Computed values

r2SCAN gives Y3PS3 (space group R3c) an energy of formation of -2.19 eV per atom.

HSE06+D3 predicts that AgHg2GaSe4 (space group #121) has an energy of formation of -0.40 eV per atom.

r2SCAN+rVV10 gives Y2Bi3Te (space group #129) an energy of formation of -0.91 eV per atom.

r2SCAN gives Ti5C4H (space group #87) an energy of formation of -0.93 eV per atom.

r2SCAN predicts that Bi3S4Cl (space group R3m) has an energy of formation of -0.53 eV per atom.

r2SCAN predicts that Cu9Al3Sn (space group #215) has an energy of formation of -0.13 eV per atom.

r2SCAN predicts that Y3SnSe2 (space group #164) has an energy of formation of -1.62 eV per atom.

r2SCAN gives CaGeN2 (space group #19) an energy of formation of -0.79 eV per atom.

r2SCAN gives Co7As (space group #187) an energy of formation of 0.07 eV per atom.

r2SCAN+U predicts that Ba2FeSbO6 (space group Fm-3m) has an energy of formation of -2.43 eV per atom.

r2SCAN predicts that TiTa3 (space group #160) has an energy of formation of 0.04 eV per atom.

r2SCAN+U gives Mn23SbO48 (space group Cmmm) an energy of formation of -1.83 eV per atom.

r2SCAN predicts that rock salt thorium(IV) carbide (space group #225) has an energy of formation of -0.41 eV per atom. In experiments on it, the formation enthalpy is -29.6 kcal/mol, or -0.642 eV/atom (298.15 K, combustion calorimetry).

PBEsol gives CaRe4B4 (space group #86) an energy of formation of -0.30 eV per atom.

r2SCAN predicts that ReRu2GaSn4 (space group #118) has an energy of formation of -0.03 eV per atom.

r2SCAN+rVV10 gives ordered Ga0.25Al0.75Sb (space group #215) an energy of formation of -0.22 eV per atom.